hexagonal AlB2 (0001) with a monoclinic Ta6S (10-1) overlayer by r2SCAN+rVV10 -> work of separation 4.53 J/m², shortest distance across 2.33 Å, contact potential -2.21 eV
LaGaO3–SrxPb1−xTiO3 (x = 0.5) heterointerface on KTaO3(001) by a dielectric-dependent hybrid with spin–orbit coupling -> hole barrier from the first layer into the second -1.021 eV, calculated first layer's gap 5.462 eV, calculated second layer's gap 2.618 eV
Ca5Ag3 on O-terminated diamond(001) by DFT (r2SCAN) -> interface energy -4.90 J/m²
orthorhombic NiGe (101) with a trigonal Co2AlSi2 (0001) overlayer by r2SCAN+rVV10 -> work of separation 2.91 J/m², shortest distance across 2.14 Å, contact potential 0.42 eV
Cu(001) on TaN-ended TaN(0001) (ε-TaN structure) by r2SCAN+rVV10 -> work of separation 2.30 J/m², work of adhesion (at most twice the metal's surface energy) 2.30 J/m², contact angle 82 degrees, spacing 1.99 Å
YRh5 on an InP (100) substrate by r2SCAN with HSE06 band edges (remark: this method failed its lab check) -> electron barrier 0.13 eV, hole barrier 1.20 eV
Ge–Si0.125Ge0.84375Sn0.03125 heterointerface on Ge(001) by HSE06 with spin–orbit coupling -> electron barrier from the first layer into the second 0.017 eV, hole barrier from the first layer into the second 0.051 eV, calculated first layer's gap 0.716 eV, calculated second layer's gap 0.783 eV
orthorhombic CsS (011) with a hexagonal InGaO3 (0001) overlayer by r2SCAN+rVV10 -> work of separation 0.79 J/m², shortest distance across 2.33 Å, interface dipole 1.71 eV